Simulation summary

Q: What does SevenNet-l3i5 (machine-learned potential) give for WCo2Ni2Si7 (R3m) (+1% biaxial strain in the (0001) plane, other dimensions held)?
A: The energy relative to the unstrained structure is 2.872 meV/atom and the mean in-plane stress (negative in compression) is 3.356 GPa.

Task: estimate the PBE+U result for tetragonal Li2ZnOSe (P4/mmm) (ε = +2.4% along [100], all other strain components zero).
Answer: energy relative to the unstrained structure 2.682 meV/atom and uniaxial normal stress (compression negative) 2.681 GPa

Q: What does DFT (PBE) give for monoclinic HfTiO4 (hafnium titanium oxide) (P21/m) (ε_biax = +1.2% in the (010) plane)?
A: The energy relative to the unstrained structure is 2.263 meV/atom and the mean in-plane stress (negative in compression) is 2.808 GPa.

Q: What does r2SCAN meta-GGA give for rhombohedral MgZnSi2O6 (R3) (ε = -3.6% along [11-20], all other strain components zero)?
A: The energy relative to the unstrained structure is 17.39 meV/atom and the uniaxial normal stress (compression negative) is -17.89 GPa.

Task: estimate the MEAM (force field) result for tetragonal Mn6FeNi7 intermetallic (P4/mmm) (-4.5% biaxial (001) strain at constant perpendicular cell length).
Answer: energy relative to the unstrained structure 52.39 meV/atom and mean in-plane stress (negative in compression) -17.76 GPa

Q: What does DFT (PBE) give for Sr2HfSnO6 (C2/m) (+1% biaxial strain in the (001) plane)?
A: The energy relative to the unstrained structure is 2.296 meV/atom and the mean in-plane stress (negative in compression) is 2.646 GPa.

Q: What does MACE-MPA-0 (machine-learned potential) give for orthorhombic W2VCrN4 (tungsten vanadium chromium nitride) (Pmm2) (ε = +2% along [100], all other strain components zero)?
A: The energy relative to the unstrained structure is 6.381 meV/atom and the uniaxial normal stress (compression negative) is 10.64 GPa.

Task: estimate the PET-OMat-S (machine-learned potential) result for rhombohedral Pb5S2Se3 (R-3m) (ε = +1.5% along [11-20], all other strain components zero).
Answer: energy relative to the unstrained structure 1.513 meV/atom and uniaxial normal stress (compression negative) 1.114 GPa

Q: What does DFT (PBEsol) give for tetragonal InAlSb2 (indium aluminum antimonide) (P-4m2) (ε_biax = -0.75% in the (001) plane)?
A: The energy relative to the unstrained structure is 0.983 meV/atom and the mean in-plane stress (negative in compression) is -0.537 GPa.

Task: estimate the PBE+D4 result for orthorhombic CdHgSTe (Pmm2) (+2% biaxial (001) strain at constant perpendicular cell length).
Answer: energy relative to the unstrained structure 7.299 meV/atom and mean in-plane stress (negative in compression) 1.832 GPa

Task: estimate the GFN1-xTB (tight binding) result for Ga6AlInP8 (Pm) (+1.6% uniaxial strain along [010], other dimensions held).
Answer: energy relative to the unstrained structure 2.157 meV/atom and uniaxial normal stress (compression negative) 1.899 GPa

Task: estimate the EAM (force field) result for orthorhombic Ta3WMo2 intermetallic (Amm2) (-2.25% [010] uniaxial strain).
Answer: energy relative to the unstrained structure 6.973 meV/atom and uniaxial normal stress (compression negative) -5.851 GPa

Task: estimate the r2SCAN meta-GGA result for monoclinic ThTi2O6 (thorium titanium oxide) (C2/c) (ε = +1% along [010], all other strain components zero).
Answer: energy relative to the unstrained structure 1.021 meV/atom and uniaxial normal stress (compression negative) 2.665 GPa

Task: estimate the DFT (PBEsol) result for an atomically thin sheet of Al2BN3 (isotropic in-plane strain of -1%).
Answer: energy relative to the unstrained structure 6.118 meV/atom and mean in-plane stress (σxx + σyy)/2 (negative in compression) -2.668 N/m

Q: What does DFT-LDA give for rhombohedral K5CuSb2 (potassium copper antimonide) (R-3m) (+2.4% biaxial (0001) strain at constant perpendicular cell length)?
A: The energy relative to the unstrained structure is 6.218 meV/atom and the mean in-plane stress (negative in compression) is 1.194 GPa.

Task: estimate the CHGNet 0.3.0 (machine-learned potential) result for rhombohedral AgBiSeTe (R3m) (ε_biax = -1.2% in the (11-20) plane).
Answer: energy relative to the unstrained structure 0.155 meV/atom and mean in-plane stress (negative in compression) -0.041 GPa